Simulation summary

CH3C(CH3)N adsorbed on Al-terminated Ni2Al3(10-11); RPBE//rev-vdW-DF2 (remark: the same calculation in rev-vdW-DF2 missed its lab check); E_f [CH4(g)/NH3(g)/H2(g) reference]: 2.49 eV
H adatom on Al/Co-terminated CoAl(110) with 3.3 PF3 per nm² preadsorbed, slab area 0.91 × 10⁻¹⁴ cm² per cell; r2SCAN+rVV10//rev-vdW-DF2 (remark: the same calculation in rev-vdW-DF2 missed its lab check on clean surfaces; the slab's lower magnetic state isn't used); E_form (ref. H2(g)): -0.86 eV; ΔE_ads relative to the clean surface (positive = weaker adsorption): -0.01 eV